DFT results

Q: What does MS-B86bl give for FeZn2Al3Ga3 in P-62m (remark: doubtful: it includes the strain energy of another functional's geometry)?
A: The enthalpy of mixing ΔH_mix from the P-62m end members FeZn2Al6 and FeZn2Ga6 is -16.26 meV atom⁻¹.